Computed values

According to RPBE, Cl at the Σ9 symmetric tilt grain boundary with [1-10] tilt axis and (114) habit plane in fcc Rh (solute coverage of one atom per 1.23 nm²) (remark: the same calculation in r2SCAN missed its lab check) has an energy change on moving the solute from a substitutional site in bulk Rh to the most stable segregation site of -0.87 eV.